CaHf4Zn5 intermetallic (space group P4/mmm, No. 123), (101) face, 13.0 Å thin film by r2SCAN -> γ_surf 1.81 J/m^2